First-principles data

With DFT (r2SCAN), we obtain for a (100)-oriented film of tantalum trialuminide (TaAl$_{3}$) (about 8 Å thick) a work function of 4.41 eV.
Calculations on a (010)-oriented surface of Y$_{2}$GaSn$_{2}$As (yttrium gallium tin arsenide) (Amm2) (8.8 Å film) with DFT (PBEsol) yield a work function of 3.81 eV.
With DFT (LDA), we obtain for a neutral antimony vacancy (V$_{\mathrm{Sb}}$) in a sheet of CdSbSe$_{3}$ (30-atom cell) a work function of 5.79 eV.
With PBE+SOC, we obtain for a (100)-oriented film of nickel monogermanide (NiGe) (about 8 Å thick, with Al for the outermost Ge) a work function of 3.96 eV.
With DFT (LDA), we obtain for a (100)-oriented surface of Cu$_{2}$Zn intermetallic (C2/m) (15.7 Å film) a work function of 4.51 eV.
With DFT (PBEsol), we obtain for a (001)-oriented surface of RuNiGeSi (P2$_{1}$) (14.1 Å film) a work function of 4.75 eV.
Experiment gives TiSi2 (Fddd) a work function of 4 eV (approximate mid-value of reported values). With WC, we obtain for a (001)-oriented surface of C54 titanium disilicide (10.7 Å film) a work function of 3.76 eV.
Calculations on a (001)-oriented surface of ordered RuGe$_{0.5}$Si$_{0.5}$ (P2$_{1}$) (14.5 Å film) with DFT (PBE) yield a work function of 4.53 eV.